Calculated properties

DFT (r2SCAN) gives a Ga-site vacancy close to the Al2O3/In0.5Ga0.5As(001) interface (As-terminated substrate) (8.4 Å from interface 2 on the In0.5Ga0.5As side, lower As-terminated In0.5Ga0.5As (001) abutting Al2O3, 4×As coordination) (remark: one site in one model; shallow levels aren't counted; the defect moves or rebonds away from this site) a stable charge across the gap of In0.5Ga0.5As of 1 e.
rev-vdW-DF2 predicts that HCHO* on O-precovered Mo(110), 10.7 O nm⁻² (simulation cell of 1.12 nm² in the surface plane) (remark: the layer has a lower arrangement that the search missed) has a shortest bond from adsorbate C to surface Mo of 2.43 Å, a shortest bond from adsorbate O to surface Mo of 2.07 Å, a longest C-H bond length within the adsorbate of 1.12 Å and a C-O bond length within the adsorbate of 1.42 Å.
rev-vdW-DF2 gives CO2* → CO* + O* on Si/Ti-terminated Ti5Si3(0001) (remark: the program warned about an electronic state; the saddle is mainly another motion than the bond's breaking) a C-O distance in the transition state (breaking bond) of 1.42 Å, a magnitude of the transition state's imaginary frequency (rigid slab) of 75 cm-1 and a zero-point correction to the forward barrier of -0.06 eV.
r2SCAN molecular dynamics predicts that a recoiling Al atom in AlF3 (α-AlF3, 6 F neighbours, 176-atom supercell at 0 K, PKA direction ≈3° from [11-20], 38° from the closest bond direction, impact parameter 0.2 Å with the Al atom 4.8 Å ahead, single trajectory at E_PKA = 61.6 eV) has a kinetic energy of the struck atom (at 36.44 fs) of 3.47 eV, a kinetic energy of the struck atom (at 53.77 fs) of 0.35 eV, a kinetic energy of the struck atom (at 81.64 fs) of 1.06 eV, a kinetic energy of the struck atom (at 121.73 fs) of 0.12 eV, a kinetic energy of the struck atom (at 180.29 fs) of 0.04 eV and a kinetic energy of the struck atom (at 272.61 fs) of 0.33 eV.
HSE06 at r2SCAN's lattice gives a defect pair of a nitrogen substitutional on oxygen and a calcium substitutional on aluminum in corundum (Al2O3) (C1-symmetric defect with net charge 0) a bond length N-O (at the defect) of 1.553 Å.
binary-encounter-Bethe (BEB) theory on G0W0 levels//ωB97X-D3(BJ) gives gaseous Ge(dmamp)2 (name: bis(1-dimethylamino-2-methyl-2-propoxo)germanium) (remark: not checked against measurements) a total electron-impact ionization cross section at 50 eV of 45.9 Å², a total electron-impact ionization cross section at 70 eV of 48.5 Å², a total electron-impact ionization cross section at 100 eV of 47.1 Å², a total electron-impact ionization cross section at 200 eV of 37.3 Å², a total electron-impact ionization cross section at 500 eV of 21.8 Å² and a total electron-impact ionization cross section at 1000 eV of 13.2 Å².
hybrid DFT (HSE06) gives a defect pair of an oxygen vacancy and a zirconium substitutional on yttrium in cubic Y2O3 (No. 206) (charge 0, spin 1/2, on the Y site with 6 O at a mean 2.28 Å, about C1 symmetry, nucleus: O with 4 Y at 2.23 to 2.30 Å, 4.28 Å from the atom with the most spin) a net p spin on the atom (in its PAW sphere) of 0.010 electrons.
rev-vdW-DF2 predicts that the reaction Al(CH3CH(CH2)CH3)2Cl* → Al(CH3CH(CH2)CH3)2* + Cl* on Al/Cu-terminated θ-CuAl2(101) (remark: this method puts whole depositions too far uphill) has a reaction energy (each species adsorbed separately) of 0.03 eV.